Task: estimate the optB88-vdW result for rhombohedral graphite (C) (4.5 GPa).
Answer: calculated energy gap 0.00 eV
Experiment gives C (diamond, Fd-3m) at ambient pressure a band gap of 5.45 eV (298 K).

Q: What does HSE06 give for Pb3SSe2 (C2/m, No. 12)?
A: The calculated energy gap is 0.82 eV.

Task: estimate the r2SCAN+rVV10 result for VCo5 (Cmmm) (remark: doubtful).
Answer: calculated energy gap 0.00 eV

Q: What does HSE06 give for HgZn7Te8 (P3m1, No. 156)?
A: The calculated energy gap is 1.40 eV.

Task: estimate the r2SCAN+SOC result for Ca2Os2Ge2C (C2/m, No. 12) (under +3.6% shear between [010] and [001]).
Answer: calculated energy gap 0.00 eV

Q: What does optB86b-vdW give for wurtzite CdSe (P63mc, No. 186) (biaxially strained by -0.5% in the (0001) plane)?
A: The calculated energy gap is 0.47 eV.
Experiment gives unstrained CdSe (wurtzite, P63mc) a band gap of 1.73 eV (at Γ).

Q: What does r2SCAN+D3(BJ) give for KRb3Zn2Se4 (Cm, No. 8)?
A: The calculated energy gap is 2.77 eV.

Q: What does PBEsol give for rock-salt PbS?
A: The calculated energy gap is 0.20 eV.
As measured, it has a band gap of 0.4 eV (galena).

Q: What does HSE06 give for In2Al2AsP3 (P-4m2, No. 115)?
A: The calculated energy gap is 2.14 eV.

Task: estimate the HSE03 result for CsIn5Bi2 (P3m1) (on the lattice of CsNa5Bi2).
Answer: calculated energy gap 0.00 eV

Q: What does r2SCAN+SOC give for Sc4S (R-3m, No. 166)?
A: The calculated energy gap is 0.00 eV.

Task: estimate the HSE06 result for InAlPAs (P3m1, No. 156) (2 GPa).
Answer: calculated energy gap 2.16 eV

Task: estimate the PBEsol result for Ti3Ru (Immm, No. 71) (ε_biax = +2% in the (001) plane, all other strains zero).
Answer: calculated energy gap 0.00 eV

Task: estimate the HSE06 result for Na3H2F (Immm, No. 71) (1.5 GPa).
Answer: calculated energy gap 4.99 eV

Task: estimate the PBEsol result for Li2MgGeS2Se2 (C2).
Answer: calculated energy gap 2.09 eV

Task: estimate the GW (G0W0@r2SCAN) result for Mg3VO4 (P2/c, No. 13) (biaxially strained by -1.2% in the (100) plane).
Answer: calculated energy gap 3.38 eV

Q: What does r²SCAN give for HfRuCuSi2 (I-4m2, No. 119) (ε_biax = +2.25% in the (001) plane, all other strains zero)?
A: The calculated energy gap is 0.00 eV.

Q: What does PBEsol give for HfNbMo3 (R3m) (on the lattice of TaNbMo3)?
A: The calculated energy gap is 0.00 eV.

Task: estimate the r²SCAN result for Au2ZnSiS4 (Pmn21, No. 31) (biaxially strained by -3.6% in the (001) plane).
Answer: calculated energy gap 1.70 eV

Q: What does HSE06 give for AuPd (I41/amd) (on the lattice of PtPd)?
A: The calculated energy gap is 0.00 eV.

Task: estimate the HSE06 result for BaMg (P4/mmm).
Answer: calculated energy gap 0.00 eV

Q: What does HISS give for NbTiGeSi3 (C2, No. 5)?
A: The calculated energy gap is 0.00 eV.

Task: estimate the HSEsol+SOC result for Ti3WC2As2 (P3m1, No. 156).
Answer: calculated energy gap 0.00 eV

Q: What does HSE06 give for MgCd3Hg2Te6 (P3m1, No. 156)?
A: The calculated energy gap is 0.87 eV.